DFT results

According to DD-RSH-CAM, Fe incorporated on the Zn sublattice (Fe_{Zn}) in ordered Mg₀.₅Zn₀.₅O (space group Pmc2₁) (alloy with an ordered atomic arrangement) (remark: less sure for a partly filled d or f shell; the host's gap may be too wide; this method missed its lab check) has a (3+/+) defect level above the top of the valence band of 1.00 eV, a (3+/+) defect level below the bottom of the conduction band of 4.73 eV, a (+/0) defect level above the top of the valence band of 4.62 eV and a (+/0) defect level below the bottom of the conduction band of 1.11 eV.
According to rev-vdW-DF2, the band of the antisymmetric Hf-N stretch of N bonded to two C and Hf (mixed with the skeletal bend at N bonded to two C and Hf; rock of CH3 bonded to N; one mode per cell) at the reacting site after the step Hf(NMe2)4 → Hf(NMe2)3* + NMe2* on Ru(0001), with a quarter layer of O in hcp hollows (2×2) (1.0 nm² cell) (remark: not checked against measurements; the product may have lower forms) has an infrared intensity per cell for polarization perpendicular to the surface of 3.0 km/mol.
According to r2SCAN+rVV10, the etch step (*O)2SiF2 + ClF3(g) → (*O)SiF3 + *OClF2 (ClF3 breaking the Si-O back bond; once the site has reacted with 1 HF) on amorphous SiO₂ with an areal fluorine density of 4.1 atoms/nm² (site: Si, initial bonds: F 1.56 Å, F 1.57 Å, O 1.60 Å, O 1.60 Å, bond broken: 1.60 Å, cell area: 1.45 nm²) (remark: one patch of a glass that a learned potential made; one site of one small amorphous model; the surface is metastable, as it has a lower form) has a dipole change Δμ per cell along the outward surface normal (TS minus starting surface) of 0.45 e Å and an outward dipole moment of the cell with the products adsorbed, relative to the unreacted surface of -0.07 e Å.
According to RPBE, thorium diffusion along the Σ11 (113)[1-10] symmetric tilt grain boundary in face-centered cubic iridium (remark: the same calculation in r2SCAN missed its lab check) has an energy of the segregated solute minus that at its most stable site in bulk Ir of -2.58 eV.
At the HSE06 on r2SCAN geometries level, a Zn atom (bonded to 4 O at 1.94 to 2.12 Å) in amorphous indium gallium zinc oxide with an atomic ratio of In:Ga:Zn = 1:1:4 (pristine, quenched model 5) (remark: such values missed their lab check; a learned potential made the glass; the sign means little, as η is near 1) shows a C_Q(⁶⁷Zn) of -12.5 MHz.
At the RPBE on rescaled r2SCAN geometries level, a free-standing 1.96 nm thick (0001) film of Ta2N (space group P-3m1) (12 atomic layers, both faces Ta-terminated and cut 1.26 Å above the next N layer, 300 K, current along [11-20]) (remark: not checked against measurements) shows a ballistic conductance normalised to width of 15.3 G₀/nm, a ballistic conductance per unit area of 0.600 ×10¹⁵ S/m², a (G_bal/A)/(G_bal/A)_bulk of 0.883 and an electrical conductivity normalized to the bulk value for the same constant relaxation time of 0.625.
According to r2SCAN on HSE06 geometries, F incorporated on the O sublattice adjacent to W incorporated on the Hf sublattice (F_{O}–W_{Hf}) in ordered Hf₀.₅Zr₀.₅O₂ (space group Pc) (polar orthorhombic phase, Hf and Zr in alternate (001) planes, charge -1, spin 1, on the O site with 2 Hf and 1 Zr at a mean 2.11 Å, about C1 symmetry, nucleus: Zr with 7 O at 2.07 to 2.34 Å and 1 W at 2.81 Å, 2.81 Å from the atom with the most spin) (remark: hardly checked against measurements for such a metal; the isotropic part is numerically unsure by about 3 MHz; the isotropic part lacks core polarization; in a test radical the isotropic part was over 25% off the all-electron value) has an a_iso(⁹¹Zr) of 3.25 MHz.
At the ωB97X-D3(BJ) level, gaseous MoO(SiH3O)(SiH3)(acac)2 (acac: acetylacetonate) (remark: a species has a lower, rearranged form) shows a molecular dipole moment of 1.87 D.